* Ti₈C₅ (R3̄m), titanium vacancy (v_Ti) diffusion, path: the easiest: r2SCAN on a learned potential's paths activation barrier for hopping 3.45 eV